BaIn2P2 (R-3m)
functional: r²SCAN
θD from the mean sound velocity: 282.3 K

Mg3Hg2ZnS6 (No. 156)
functional: GGA-PBEsol
θD from the mean sound velocity: 239.5 K

Rb2CaCl4 (No. 139)
functional: vdW-DF-cx
θD from the mean sound velocity: 219.1 K

SrCaAg2Zn2Si4 (No. 21)
functional: GGA-PBEsol
θD from the mean sound velocity: 392.1 K

HgZn3Te4 (Pmm2)
functional: GGA-PBEsol
θD from the mean sound velocity: 195.5 K

SrYNO (No. 123)
functional: GGA-PBEsol
θD from the mean sound velocity: 533.4 K

Sr5N2S2 (No. 12)
functional: HSE
θD from the mean sound velocity: 295.8 K

LaPd2Al (No. 166)
functional: HISS
θD from the mean sound velocity: 246.8 K

V5Ag (Cmmm)
functional: GGA-PBEsol
θD from the mean sound velocity: 425.3 K

BaCu2In (No. 166)
functional: HSE
θD from the mean sound velocity: 196.9 K

GaInS2 (No. 160)
functional: r²SCAN
θD from the mean sound velocity: 199.6 K

LiAgSc2S4 (I-4)
functional: GGA-PBEsol
θD from the mean sound velocity: 211.4 K

TaAu2 (No. 191)
functional: HSE
θD from the mean sound velocity: 251.7 K

LaCu2Si (No. 166)
functional: HISS
θD from the mean sound velocity: 322.9 K

LaAgTe2 (No. 19)
functional: MACE-MPA-0+D3(BJ) (machine-learned potential)
θD from the mean sound velocity: 177.9 K

BaSrCd4In2Ga2 (Amm2)
functional: GGA-PBEsol
θD from the mean sound velocity: 214.5 K